First-principles data

Crystal, Case, Functional, Remark, Result
TaBr5 + SiH2I2 → TaBr4I + SiH2BrI ligand-exchange transition state in the gas phase, singlet-state reaction, ωB97X-D3(BJ), -, Ta-Br distance (breaking bond) 2.69 Å; Ta-Br Mayer bond order (breaking bond) 0.58; Si-I distance (breaking bond) 2.72 Å; Si-I Mayer bond order (breaking bond) 0.64; Ta-I distance (forming bond) 2.81 Å; Ta-I Mayer bond order (forming bond) 0.76
SiH3SiH2SiH2 adsorbed on Si-terminated CoSi2(111) precovered with 1.3 iPr-amd per nm², "1.49 nm² cell, iPr-amd: N,N'-diisopropylacetamidinate", RPBE//rev-vdW-DF2, the same calculation in rev-vdW-DF2 missed its lab check on clean surfaces; a pose with a barely broken bond is lower; an adsorbed state may be short-lived; the clean surface was searched harder than the layer; the clean surface's cell may differ in width, change in adsorption energy from the clean surface (positive if weaker) 1.20 eV
polar o-HfO2 co-doped on the cation sublattice with Sr (3.12%) and W (3.12%), "zero stress, single Hf30SrWO64 SQS, single domain, axis 1 ∥ long axis, axis 3 ∥ P (fluorite reference)", r2SCAN+rVV10, not checked against measurements, piezoelectric constant e33 -1.51 C/m²; piezoelectric constant e31 -2.03 C/m²; piezoelectric constant e32 -1.52 C/m²; piezoelectric constant e15 -0.27 C/m²; piezoelectric constant e24 0.66 C/m²
Ru(acac)2(CO)2(ads) → Ru(acac)2(CO)(ads) + CO(ads) on H-precovered Ru(10-15) (8.9 H/nm²), "1.69 nm² cell, acac: acetylacetonate", rev-vdW-DF2, this method missed its lab check on clean surfaces' barriers, activation barrier from the adsorbed reactant 0.05 eV